DFT results

PBEsol on rescaled r²SCAN geometries predicts that an unsupported (100) film with a thickness of 1.15 nm, made of zirconium mononitride (#225) (5 atomic layers thick, [001] transport direction, T = 300 K) (remark: not checked against measurements) has a Sharvin conductance per unit width of 14.3 G₀/nm, a Sharvin conductance per unit cross section G_Sh/A of 0.972 ×10¹⁵ S/m², a conductance per unit cross section relative to bulk in the ballistic limit of 0.918 and a fraction of bulk conductivity at the same constant scattering time of 0.803.